DFT results

gas-phase dissociative ionization e⁻ + SiHEt → SiEt⁺ + H + 2 e⁻ by B2GP-PLYP-D3(BJ)//ωB97X-D3(BJ) (remark: not checked against measurements) => thermochemical threshold energy at 0 K 9.85 eV
the gas-phase ion-pair formation e⁻ + Al(CH2tBu)Cl2 → AlCl2⁻ + CH2tBu⁺ (rearranged) + e⁻ by ωB97M-V//ωB97X-D3(BJ) (remark: not checked against measurements) => thermochemical threshold energy at 0 K 7.48 eV
gas-phase dissociative electron attachment e⁻ + CpH → Cp + H⁻, parent molecule: cyclopentadiene by PBE0-D3(BJ)//ωB97X-D3(BJ) (remark: not checked against measurements) => thermochemical threshold energy at 0 K 2.73 eV
the gas-phase dissociative ionization e⁻ + SeMe → Se⁺ + CH3 + 2 e⁻ by CCSD(T)//ωB97X-D3(BJ) (remark: not checked against measurements) => thermochemical threshold energy at 0 K 12.20 eV